DFT results

formula	case	functional	remark	C_Q (e²qQ/h) of ¹⁷O [MHz]	EFG tensor asymmetry
amorphous phase of In-Ga-Zn-O with 1:1:4 cation stoichiometry	O atom (bonded to 4 Zn at 1.98 to 2.05 Å), defect-free, melt-quenched sample 4	DFT-r2SCAN	such values missed their lab check; a learned potential made the glass	2.06	0.51